Computed values

ωB97M-V/SMD//B3LYP-D4 run on attack of H₃PO₄(aq) that breaks the Si–N bond of Si(OH)₃-N(SiH₃)₂ (a cluster representing silicon nitride), 1 M etchant, 3 more waters treated explicitly, associative channel (remark: this method missed its lab check) finished: Gibbs free energy of association of the separated reactants into the reactant complex at 25 °C = 33.5 kJ/mol, ΔG‡(TS1) vs. separated reactants (Si–O formation, 25 °C) = 72.1 kJ/mol, ΔG(INT) vs. separated reactants (adduct, 25 °C) = 29.3 kJ/mol, ΔG_TS2 relative to the free reactants (Si-N breaking, T = 25 °C) = 29.9 kJ/mol, G(product complex) − G(separated reactants) at 25 °C = -0.5 kJ/mol
ωB97M-V/SMD//B3LYP-D4 run on HF₂⁻ attack on the germanium model cluster GeH(GeH₃)₂-H in water with cleavage of the Ge–H bond, explicit solvation by 4 extra waters, 1 molar etchant, direct channel, not via an adduct (remark: this method missed its lab check) finished: Gibbs free energy of association of the separated reactants into the reactant complex at 25 °C = 25.9 kJ/mol, activation free energy ΔG‡ for Ge–H scission with Ge–F bond formation and H transfer at 25 °C (referenced to infinitely separated reactants) = 133.0 kJ/mol, G(product complex) − G(separated reactants) at 25 °C = 17.1 kJ/mol
ωB97M-V/C-PCM//B3LYP-D4 run on aqueous-phase attack of the H₂F₃⁻ ion that cleaves the Si–N bond of SiF₃-NHSiH₃ (a cluster representing silicon nitride), 1 M etchant, 3 more waters treated explicitly, associative channel (remark: this method missed its lab check) finished: Gibbs free energy of association of the separated reactants into the reactant complex at 25 °C = 27.4 kJ/mol, Gibbs free energy of the first transition state (Si-F bond formation and H transfer) relative to the separated reactants at 25 °C = 36.9 kJ/mol, Gibbs free energy of the first intermediate (adduct) relative to the separated reactants at 25 °C = -12.5 kJ/mol, G(TS2) − G(separated reactants) for H transfer at 25 °C = 6.7 kJ/mol, Gibbs free energy of the second intermediate (adduct) relative to the separated reactants at 25 °C = -15.7 kJ/mol, relative Gibbs energy of the third transition state (Si-O bond formation, 25 °C, separated reactants = 0) = -7.6 kJ/mol
DLPNO-CCSD(T)/CBS//B3LYP-D4 plus ωB97M-V/SMD solvation run on HF₂⁻-induced rupture of the Ge–O linkage of GeH₃-OH in aqueous medium, 1 M etchant, 3 more waters treated explicitly, associative channel (remark: this method missed its lab check) finished: Gibbs free energy of association of the separated reactants into the reactant complex at 25 °C = 19.8 kJ/mol, ΔG(INT) vs. separated reactants (adduct, 25 °C) = 29.0 kJ/mol, G(product complex) − G(separated reactants) at 25 °C = 18.0 kJ/mol